Simulation summary

We ran DFT (r2SCAN) on Ar at the Mo Σ3 (111) symmetric tilt GB with [1-10] tilt axis (bcc) (A = 0.69 nm² per solute) (remark: only its sign was checked against measurements) and found that its change in Griffith work of interfacial separation per solute atom (Rice-Wang, negative if embrittling), solute kept at the site where cleavage finds it is -4.88 eV and its change in work of separation per unit area (solute left in its as-cleaved position) is -1.14 J m⁻². When the third transition state in the aqueous cleavage of the Si-O bond of Si(OH)2F-OH by HF2⁻ with NH4⁺ (3 further explicit waters, etchant at 1 mol/L, its parts already together, associative path; at this point: Si-O breaks) is calculated with ωB97M-V/SMD//B3LYP-D4, the Wiberg bond order (WBO) of the silicon–oxygen bond to the leaving group is 0.20, the intrinsic atomic orbital (IAO) charge on the Si center is 2.01 e and the IAO-derived partial atomic charge on the O being displaced is -0.78 e. When the gas-phase ligand-exchange reaction In(CH3)3 + SiCl(CH3)3 → In(CH3)2Cl + Si(CH3)4 is calculated with PBE0-D3(BJ)//ωB97X-D3(BJ) (remark: not checked against measurements), the activation enthalpy ΔH‡ at 298 K for the singlet pathway from isolated reactants is 120.0 kJ mol⁻¹. We ran r²SCAN+rVV10 with HSE06 band edges on Ba on Hf's site in 1T-HfS2 (P-3m1) (remark: not converged with the cell's size; a lower state may be missing; a charge may not be stable) and found that its ε(0/-1) − E_v is 1.47 eV and its E_c − ε(0/-1) is 0.39 eV. When calcium on a platinum site at a coherent twin boundary (CTB) on (111) in cubic platinum (Fm-3m, no. 225) is calculated with PBEsol on r²SCAN geometries (remark: not checked against measurements), the segregation energy at the site closest to the fault plane (negative = bound) is -0.063 eV and the E_seg at the most stable site near the fault, negative for binding is -0.139 eV. We ran ωB97M-V/SMD//B3LYP-D4 on the second transition state of Hf-O bond breaking during aqueous etching of HfO2 with H3PO4 (modeled by the HfF3-OHf(OH)3 cluster) (3 further explicit waters, etchant at 1 mol/L, a path on which the metal first binds the new group; at this point: H transfer) and found that its Wiberg bond order (WBO) of the hafnium–oxygen bond to the leaving group is 0.55, its intrinsic atomic orbital (IAO) charge on the Hf center is 1.84 e and its IAO-derived partial atomic charge on the O being displaced is -0.84 e. When the etch step (*N)2(*NH)SiH + HF(g) + NH3(g) → (*N)2(*NH)SiF + H2(g) + NH3(g) (HF replacing H, with NH3 as the proton's relay) on β-Si3N4(0001) with 6.0 Si-H and 6.0 NH per nm² (1.50 nm² cell) is calculated with HSE06-D3(BJ)//r²SCAN+rVV10 (remark: r2SCAN+rVV10 missed its lab check on barriers; a higher saddle may lie on the way; the saddle covers only part of the step), the E_act (adsorbed reactants → TS) is 1.52 eV, the E(TS) − E(separated reactants) is 0.41 eV and the reverse barrier from the adsorbed products is 2.21 eV. When tetragonal (P42/nmc) HfO2 with Ba on 6.25% of the cation sites and W on 6.25% of the cation sites (stress-free, one quasi-random Hf28Ba2W2O64 cell) is calculated with hybrid DFT (HSE06) (remark: not checked against measurements; the tetragonal cell is distorted, and is tetragonal only on average), the calculated band-gap energy (counting any defect levels) is 4.44 eV.